Simulation summary

- 4H-silicon carbide (space group P6_3mc), C-on-Si antisite defect adjacent to a P-for-Si substitution, on two quasi-cubic Si lattice sites, total spin moment 0 μB in the +1 charge state and 1 μB in the 0 charge state: HSE06 (remark: one charge is never the lowest (negative U); from an extrapolated curve; such values missed their lab check) E(q = 0, Req of q = +1) − E(q = 0, Req of q = 0) 1.09 eV, electron–phonon coupling strength (Huang–Rhys factor) in charge state 0, from the geometry of charge state +1 23